non-crystalline In-Ga oxide of metal composition In:Ga = 1:2, O atom (bonded to 2 In and 2 Ga; 2.44 Å from the defect) at an O vacancy (charge 0; the missing O was bonded to 1 In and 2 Ga; nearest metals Ga at 1.5 Å, In at 1.5 Å, Ga at 2.5 Å, Ga at 3.3 Å and In at 3.4 Å) by r2SCAN meta-GGA (remark: such values missed their lab check; a learned potential made the glass) -> oxygen-17 quadrupolar coupling C_Q 2.86 MHz, EFG asymmetry parameter η 0.71
monoclinic ZrO₂ [P2₁/c], complex formed by Ti replacing Zr and Hf replacing Zr (TiZr–HfZr), charge 0, atom: Ti with 7 O at 1.88 to 2.34 Å, part of the defect by HSE06 ΔSCF on r²SCAN geometries (remark: such values missed their lab check, which had only other elements) -> Ti 2p core-level binding energy shift relative to substitutional Ti on the Zr site in charge state 0 0.00 eV
polar Pca2₁ HfO₂ with cation-site fractions of 3.12% Ba and 3.12% W, unstressed, one Hf₃₀BaWO₆₄ SQS, uniform polarization inversion, polar → tetragonal → reversed polar by r2SCAN meta-GGA (remark: the same calculation in r2SCAN+rVV10 missed its lab check; the tetragonal structure is distorted; real films switch at far lower fields) -> forward intrinsic coercive field (maximum-slope estimate from the switching path) 10.6 MV/cm, intrinsic coercive field from max. dE/dP along the path, backward switching 10.8 MV/cm
germanium (100) surface (2×1) whose dimers each carry one hydrogen atom and one SH group, with all the groups on the same side of the row, surface S atom (bonded to Ge, and to Hf of the adsorbate; accepting an H bond from S; 0.1 Å below the adsorbate-free surface's top heavy atom) beside the adsorbed product of the step S-H* + Hf(NMe2)4 → S-Hf(NMe2)3* + HNMe2, surface concentration Γ = 0.78 nm⁻² by HSE06 ΔSCF on r²SCAN+rVV10 geometries (remark: its lab check passed, but had no case like this; the product may have lower forms) -> BE(S 2p3/2) relative to E_vac of the surface prior to adsorption (single-line experimental calibration) 166.06 eV
amorphous indium gallium zinc oxide with an atomic ratio of In:Ga:Zn = 1:1:2, O atom (bonded to 1 In, 1 Ga and 2 Zn; 2.45 Å from the defect) at two interstitial H from a split H2 (charge 0; as one H on metal and a hydroxyl; the metals nearest to either H are Zn at 1.6 Å, Zn at 2.5 Å, In at 2.6 Å, In at 2.6 Å and In at 2.8 Å) by r2SCAN meta-GGA (remark: such values missed their lab check; a learned potential made the glass) -> oxygen-17 quadrupolar coupling C_Q -2.55 MHz, EFG asymmetry parameter η 0.87
a-HfO₂ with 6.7 OH per nm², modified by swapping OH for Br at 6.7 per nm², recoil ejection of HfBr3 from the surface, outward normal recoil on the HfBr₃ moiety as a whole, bridging ligands shared with neighbours included, surface coordination 2 Hf-O/1 Br-Hf, Hf 2.07 Å down from the highest atom, 1.19 nm² surface cell, 0 K by PBEsol on r²SCAN geometries (remark: not checked against measurements; a learned potential made the glass) -> neutral HfBr₃ removal energy at frozen geometry 8.52 eV
Si₃N₄/GaN stack with interfaces on the polar GaN faces, N atom (bonded to 3 Ga at 1.91 to 1.92 Å; 0.0 Å from the defect's centre; 1.0 Å into the GaN from the interface at the N face (000-1) of GaN) at an N dangling bond (backed by three Ga) (charge 0; spin moment 1 μB; 1.0 Å into the GaN from the interface at the N face (000-1) of GaN) in a stack by HSE06 hybrid DFT (remark: one small model of the interface) -> q_N (IAO, ground state) -0.60 e
(Li, Ga)-codoped w-ZnO with Li on 16.7% and Ga on 16.7% of cation sites, stress-free, Zn₃₂Li₈Ga₈O₄₈ SQS supercell, one configuration by r²SCAN+rVV10 (remark: not checked against measurements) -> vL along c at constant D 6.18 km s⁻¹
4H-SiC, Pd replacing Si (PdSi), 4H polytype, charge -1, spin 3/2, on the hexagonal site of Si, about C3v symmetry, nucleus: Pd with 4 C at 2.08 to 2.09 Å, part of the defect and with the most spin by DD-PBE0 on HSE06 geometries (remark: transition-metal guests' couplings missed their lab check; the orbital term is left out, and may be large) -> axial term (A∥ − a)/2 of the hyperfine interaction with the palladium-105 nucleus 0.47 MHz
amorphous indium gallium zinc oxide with an atomic ratio of In:Ga:Zn = 1:3:6, Zn atom (bonded to 4 O; 3.94 Å from the defect) at an O vacancy (charge 0; the missing O was bonded to 1 Ga and 2 Zn; nearest metals Zn at 1.3 Å, Ga at 1.6 Å, Ga at 2.8 Å, Zn at 2.9 Å and Zn at 3.4 Å) by HSE06 on r²SCAN geometries (remark: such values missed their lab check; a learned potential made the glass) -> C_Q(⁶⁷Zn) -24.6 MHz
aqueous-phase scission of the scandium–nitrogen bond in Sc(OH)F(H₂O)-NHSc(OH)₂(H₂O) (a molecular model for ScN) by HF, plus 3 explicit H2O, etchant conc. 1 M, route beginning with attachment of the incoming group to the metal by ωB97M-V/SMD//B3LYP-D4 (remark: this method missed its lab check; includes the metal's uptake of water; the metal may hold too few waters; forms with a further bridge, which can be much lower, were left out) -> relative electronic energy of the pre-reactive complex (separated reactants set to zero) -184.4 kJ mol⁻¹, electronic energy of the first transition state (Sc-F bond formation) relative to the separated reactants -159.8 kJ mol⁻¹, electronic energy of the intermediate (bond intact, new non-water ligand on the metal) relative to separated reactants -205.7 kJ mol⁻¹, electronic energy of the second transition state (Sc–N bond breaking with hydrogen transfer) with respect to the isolated reactants -155.4 kJ mol⁻¹, E_elec(PC) rel. to isolated reactants -257.1 kJ mol⁻¹
amorphous SiO2 with 4.1 F per nm², surface Si atom (bonded to 4 O, and to N of the adsorbate; 3.0 Å below the adsorbate-free surface's top heavy atom) beside intact adsorbed (3-aminopropyl)triethoxysilane, coverage 0.69 per nm² by r²SCAN on r²SCAN+rVV10 geometries (remark: one small patch, and a learned potential made the glass; the surface is metastable, as it has a lower form) -> ground-state QTAIM charge of Si 3.22 e, Q_Bader of Si (final state, incl. core-hole charge) 3.34 e
CF₂ on the clean rutile GeO₂(110) surface, molecular adsorbate, areal density 0.93 nm⁻² by HSE06-D3//r²SCAN+rVV10 (remark: not checked against measurements; depends on the slab's thickness) -> Ead (negative values indicate attraction to the surface) -2.11 eV
atomic H on Al/Sc-terminated Al₃Sc(111) precovered with 3.0 cyclopentadienyl (Cp) groups per nm², 2.03 nm² of surface per periodic cell by r²SCAN+rVV10//rev-vdW-DF2 (remark: the same calculation in rev-vdW-DF2 missed its lab check on clean surfaces; the surface itself rearranges; may include a further rebuilding of the surface) -> formation energy E_f with respect to gaseous H₂ -0.38 eV
w-ZnO:Ca with Ca at 50% of cation sites, unstressed single-domain crystal, disorder represented by a single Zn₂₄Ca₂₄O₄₈ quasirandom cell by DFT (PBEsol) (remark: not checked against measurements) -> elastic constant C11 139 GPa, elastic constant C12 102 GPa, elastic constant C13 80 GPa, elastic constant C33 85 GPa, elastic constant C44 43 GPa
the reaction Al(dmap)Cl2* → Al(dmap)Cl* + Cl* on Al/Cu-terminated θ-CuAl2(101), dmap: 1-dimethylamino-2-propoxide by RPBE//rev-vdW-DF2 (remark: this method puts whole depositions too far uphill) -> ΔE_rxn (species adsorbed separately) -0.17 eV
one N atom on free-standing graphene with a six-atom hole (one ring) by r²SCAN+rVV10 (remark: r2SCAN+rVV10 missed the one such barrier measured; the atom falls into the opening, which then holds it; leaving the opening costs more) -> permeation barrier across the sheet relative to the landing site 0.00 eV
the reaction SiH3N(CH3)2* → SiH2N(CH3)2* + H* on Ni/Si-terminated NiSi(111) precovered with 1.9 (Cp) per nm², 1.54 nm² cell by harmonic transition-state theory on optB88-vdW//rev-vdW-DF2 (remark: the same calculation in rev-vdW-DF2 missed its lab check on clean surfaces' barriers; the saddle has no imaginary mode on a rigid slab; any barrier to entering the layer is left out; the saddle is mainly another motion than the bond's breaking; may be too fast, as any rise to the separated fragments isn't counted) -> decadic logarithm of the reactive sticking coefficient at 300 °C in the absence of blocking by the layer -0.2
V₂AlC [P6₃/mmc], MAX phase, [101̄0] uniaxial tension, transverse stresses relaxed by r2SCAN meta-GGA (remark: not checked against measurements) -> ε_eng at peak tensile stress 27.5 %
CH4 adsorbed on fluorinated wurtzite ZnO(0001), with 5.6 bridging F per nm², coverage 0.92 per nm², intact by r²SCAN+rVV10 (remark: the slab has an unscreened polarization field) -> nearest nonbonded approach of adsorbate C to surface Zn 3.05 Å, largest Δd(C-H) on adsorption 0.005 Å
O-vacancy defect near the interface between Al₂O₃ and Si(001), 0.5 Å into amorphous Al₂O₃ from interface 2 = lower (001) Si face against Al₂O₃, 1 Al + 1 Si coordinated site by HSE06 hybrid DFT (remark: one site in one model; one charge is only metastable; includes a wider rearrangement of the stack; this method missed its lab check; includes rebonding) -> ΔQ = (Σ mi ΔR_i²)^½ between charge states +1 and 0 18.6 amu^½ Å
Ir(100) slab, initially bare, with N surface coverage of 0.9 atoms per square nanometre, reaction NH3(g) → N(surface) + 3/2 H2(g), simulation cell with a 1.18 nm² cross-section parallel to the surface by RPBE//r²SCAN+rVV10 (remark: r2SCAN+rVV10 missed its lab check) -> average reaction energy from zero to this coverage 1.00 eV
surface obtained by adding 1.7 HCl units per nm² to clean Si(100) with p(2×2) dimer buckling, recoil ejection of H from the surface, PKA: H with 1 H–Si bond to the surface, depth from topmost atom: 0.51 Å, direction: outward normal, cell: 1.18 nm², temperature: 0 K by r2SCAN meta-GGA (remark: on a coarse k-mesh that may miss the band edges) -> computed slab band gap before the recoil 0.78 eV
a Ga vacancy near the interface of pseudomorphic Al0.5Ga0.5N on GaN(0001), 1.0 Å into the Al0.5Ga0.5N from interface 2, the N face, (000-1), of GaN against Al0.5Ga0.5N, at a site bonded to 4 N by HSE06 hybrid DFT (remark: one site in one model) -> total spin magnetic moment (q = 0) 3 μB, smallest N-N interatomic distance across the vacant site (charge state 0) 3.46 Å, highest Hirshfeld atomic spin density, on N, q = 0 0.62 μB